Calculated properties

compound; case; functional; remark; isotropic part of the ²⁹Si hyperfine tensor [MHz]; anisotropic ²⁹Si hyperfine constant b (A∥ = a + 2b) [MHz]
β-silicon carbide; Fe_Si defect, 3C polytype, charge +2, spin 1, about Td symmetry, nucleus: Si with 4 C at 1.88 to 1.89 Å, 5.34 Å from the atom with the most spin, mean of 12 alike; DD-PBE0 on HSE06 geometries; "may be spin-contaminated; the isotropic part lacks core polarization"; -0.89; -0.12